## c-indium oxide, technetium substituting for indium (Tc(In)), charge +2, spin 1, on the In site with 6 O at a mean 2.19 Å, about C2 symmetry, nucleus: In with 6 O at 2.12 to 2.31 Å, 3.38 Å from the atom with the most spin, mean of 2 alike
DD-PBE0 on HSE06 geometries results
remark: the isotropic part lacks core polarization
isotropic ¹¹⁵In hyperfine coupling a: 65.9 MHz
axial ¹¹⁵In hyperfine coupling b (A∥ = a + 2b): 2.83 MHz